Computed values

HSE06 hybrid DFT gives In on Si's site in 4H-SiC in P63mc (on the 2b site with 4 C neighbours at a mean 1.89 Å) a nearest-neighbour In–C distance, charge state 0 of 2.11 angstrom, a magnitude of the In displacement from its lattice site for defect charge 0 of 0.02 angstrom, a nearest-neighbour In–C distance, charge state -1 of 2.12 angstrom and a magnitude of the In displacement from its lattice site for defect charge -1 of 0.01 angstrom.